Crystal; Symmetry; System; Functional; Electronic DOS in a window of about ±0.4 eV centered on the Fermi energy [states/eV per atom]
La2AsTe; R3m, rhombohedral; I dopant on a Te site (ITe), 1 of 13 replaced; r²SCAN+D4; 0.503